When Zr2Pd2Ag2InAl (P-4m2) is calculated with DFT (r2SCAN), the unscreened Drude plasma energy is 3.69 eV, the lowest principal unscreened plasma frequency is 3.51 eV, the position of the lowest plasmon resonance is 13.03 eV, the solar absorptance α_s (opaque) is 50 %, the visible light transmittance of a 10 nm film is 34 % and the spectral width of the indefinite-permittivity range is 0.00 eV.